First-principles data

formula; space group; method; lowest optical phonon at the zone centre (negative if imaginary) [cm⁻¹]
Co-Ni-Pd compound CoNi2Pd; P3m1, trigonal; EAM (force field); 70.30
Ag2W3O9; P-3m1; PET-OMAD-S (machine-learned potential); 64.58